First-principles data

With r2SCAN+rVV10, we obtain for the Fe2Se3S(10-2) surface (Pm) (no spin) (remark: may be polar) a surface energy σ of 1.23 J/m^2.

Calculations on Cd4Te3S (Pmm2) with r2SCAN+rVV10 yield a lattice thermal conductivity along the a axis at 300 K from the Boltzmann transport equation with r2SCAN of 3.64 W/m-K, a lattice thermal cond. κ_latt ∥ b (T = 300 K, r2SCAN, Boltzmann eq.) of 3.05 W/m-K, a lattice thermal conductivity along the c axis at 300 K (BTE, r2SCAN) of 3.03 W/m-K, a phonon mean-free-path at a normalised accumulated thermal conductivity of 0.5 at 300 K (Peierls–Boltzmann equation, r²SCAN) of 131.7 nm, an isotropic average of the lattice thermal conductivity tensor at 300 K without isotopic disorder (phonon Boltzmann equation, r2SCAN meta-GGA) of 3.27 W/m-K and a four-phonon scattering rate of heat-carrying phonons normalized to their total rate at 300 K (Boltzmann equation, r2SCAN functional) of 28.2 %.

Calculations on RbInTe2 (I4/mcm) with DFT-HSE06 yield a computed energy band gap of 1.94 eV.

Calculations on Be4SiAs2Se3 (I-4m2) (temperature: 300) with Boltzmann equation in r2SCAN yield an isotropic average of the lattice thermal conductivity at 300 K at the r2SCAN level of 74.4 W/m-K, a smallest principal value of the lattice thermal conductivity tensor at 300 K from the Boltzmann transport equation with r²SCAN of 49.81 W/m-K, a κL,max/κL,min at 300 K (r2SCAN, BTE) of 1.74, a mean relative phonon linewidth at 300 K (BTE, r2SCAN) of 0.23 % and a relative coherence contribution to the lattice thermal conductivity at 300 K (BTE, r2SCAN) of 0.21 %.

With DFT-HSE06, we obtain for M'-type dysprosium tantalate (remark: 4f levels left out) a computed minimum vertical gap between the valence and conduction bands of 6.12 eV.

With DFT-r2SCAN, we obtain for TiTaBi2 (P4mm) a phonon-limited resistivity along the most conductive direction at 300 K of 10.69 μΩ·cm, a resistivity anisotropy ρ_max/ρ_min of 21.88, a phonon-limited resistivity at 77 K from the Ziman formula (r2SCAN) of 3.03 μΩ·cm, a r2SCAN phonon-limited TCR at 300 K of 0.352 % per K, a Drude relaxation time at 300 K (r2SCAN) of 23.2 fs and a plasma energy ħω_p (r2SCAN) of 3.67 eV.

With Boltzmann equation in r2SCAN, with Be's mass set to 27, we obtain for Be2GeSiN4 (I-42m) (temperature: 300, mass of: Be, mass: 27.0) a r2SCAN Boltzmann-transport lattice thermal conductivity κ_lat at 300 K, averaged over x, y and z, with the mass of one element artificially changed of 73.56 W/m-K, a largest principal value of the r2SCAN BTE lattice thermal conductivity tensor at 300 K with the mass of one element artificially altered of 77.10 W/m-K, a κ_lat along the lowest-conductivity axis (T = 300 K, BTE, r²SCAN, mass of one atomic species changed) of 66.47 W/m-K, a lattice thermal conductivity anisotropy κ_max/κ_min at 300 K with one element's mass changed (BTE, r2SCAN) of 1.16, an isotopically pure average lattice thermal conductivity at 300 K (r2SCAN, BTE, one element's mass changed) of 78.95 W/m-K and a mean relative phonon linewidth at 300 K (BTE, r2SCAN, one element's mass changed) of 0.39 %.

Calculations on the SrLa4Pb2GeBi(001) surface (C2/m) with DFT-r2SCAN yield a surface energy σ of 0.78 J/m^2.

Calculations on SrDyAuSe3 (Pnma) with DFT-HSE06 (remark: 4f levels left out) yield a computed energy band gap of 1.99 eV.

Calculations on ThCuPSe (P3m1) with DFT-r2SCAN yield a net spin moment of 0.00 μ_B/atom.

Calculations on BaSr2HgHf2Zr2O12 (C2) with DFT-r2SCAN yield a shear modulus μ of 88 GPa and an elastic modulus of 225 GPa.

Calculations on MgIn2Se2S2 (P2/m) with DFT-HSE06 yield a computed energy band gap of 0.12 eV.